First-principles data

formula & case & theory & remark & quadrupole coupling C_Q of ¹⁷O [MHz] \\
\hline
amorphous InGaZnO4 of low density (5.24 g/cm³) & O atom (bonded to 2 Ga and 2 Zn; 2.86 Å from the defect) at an O vacancy holding two H (charge +2; as one H on metal and a hydroxyl; the missing O was bonded to 2 Ga and 1 Zn; nearest metals Ga at 1.8 Å, Zn at 2.0 Å, Ga at 2.7 Å, Zn at 3.1 Å and Zn at 3.6 Å) & HSE06 on r²SCAN geometries & such values missed their lab check; a learned potential made the glass & 1.92 \\